The bound Cl–vacancy pair, with the vacancy on the Ta site, in tantalum disilicide (P6_222) was studied in PBEsol on rescaled r²SCAN geometries (remark: not checked against measurements), where its log10 of the vacancy concentration per host atom required to trap 50% of the Cl at 100 °C equals -58.0, its log10 of the vacancy concentration per host atom required to trap 50% of the Cl at 400 °C equals -32.4 and its log10 of the vacancy concentration per host atom required to trap 50% of the Cl at 800 °C equals -20.5.